formula; system; theory; remark; V 2p3/2 core-level shift relative to V bonded to O and 3 Cl in gas-phase VOCl3 [eV]; screening-induced part of the V 2p3/2 core-level shift relative to the V bonded to O and 3 Cl in free VOCl3 molecules [eV]
amorphous SiO2 with a surface OH density of 4.1 nm⁻²; "V atom (in ClOV; bonded to O and Cl, and to 2 O of the surface) of the adsorbed product of the step O-H* + O-VOCl2* → (O)2VOCl* + HCl (earlier: VOCl3 binds at O-H and loses Cl as HCl), θ = 0.69 nm⁻²"; r²SCAN ΔSCF on r²SCAN+rVV10 geometries; "not checked against measurements; one small patch, and a learned potential made the glass; the surface is metastable, as it has a lower form; the product may have lower forms; less sure, as electrons probably drifted into a level that the hole pulls down; less sure for a transition metal in a compound"; -0.49; -0.75